| Formula | Space group | Method | Long-wavelength limit of the optical refractive index n∞ | Electronic dielectric constant | Refractive index n (λ = 589 nm) | Static electronic birefringence | Birefringence at 589 nm | V-number |
|---|---|---|---|---|---|---|---|---|
| FrAuO2 | Cmcm | r²SCAN+rVV10 shifted to the HSE06 gap | 1.91 | 3.63 | 1.96 | 0.377 | 0.425 | 24 |
| C11H15NO2 | P2_1, No. 4 | r²SCAN+rVV10 shifted to the HSE06 gap | 1.72 | 2.95 | 1.75 | 0.169 | 0.198 | 25 |